First-principles data

LaCp3 adsorbed on α-cristobalite SiO2(101) with 4.9 single silanols per nm², coverage 0.61 per nm², intact | r2SCAN+rVV10 | shortest La-O bond length between adsorbate and surface 2.64 Å | maximum change in La–C bond length upon adsorption 0.070 Å | largest change in carbon-carbon bond length on adsorption 0.014 Å